* BiMgSeI₃ (space group P3m1): r²SCAN with spin-orbit coupling overall share of the conduction edge's spins on one axis in r2SCAN 50 %, valley splitting of the valence edge in r2SCAN 0.000 meV